Calculated properties

When NiPd2Ti5Si8 (Pm) (+2% (001) biaxial strain) is calculated with DFT (PBEsol), the volume is 14.4 Å³ per atom.

We ran DD-RSH-CAM on Al2ZnS2TeSe (P1) (keeping the ZnGa2S2TeSe lattice) and found that its computed smallest direct gap is 3.469 eV and its median energy of the optical transitions is 6.952 eV.

When Al3Ir2Mn (P4/mmm) (-1.2% (110) biaxial strain) is calculated with DFT (PBEsol), the net magnetic moment is 0.26 μB per atom.

We ran HSE06 hybrid DFT on InCuHf (P-62m) (+1.5% (0001) biaxial strain) and found that its density of states within about 0.2 eV of the Fermi level is 0.268 states/eV per atom.

We ran PET-MAD-S 1.6 (machine-learned potential) on MoBaS3 (Pm-3m) and found that its lowest optical phonon at the zone centre (negative if imaginary) is 65.03 cm⁻¹.

We ran SevenNet-0 (machine-learned potential) on Sr3Ge2O7 (I4/mmm) and found that its bulk modulus is 127 GPa.

We ran DFT (PBEsol) on Hg2MgS3 (Cm) (remark: doubtful: it relaxed to a cell whose proportions differ from the given one's by over 8%) and found that its longitudinal speed of sound in a polycrystal is 3.687 km/s, its transverse speed of sound in a polycrystal is 1.652 km/s and its elastic Debye temperature is 191.3 K.

We ran CAM-B3LYP on VCsAs2O7 (C2) and found that its largest spin moment on one atom is 1.861 μB.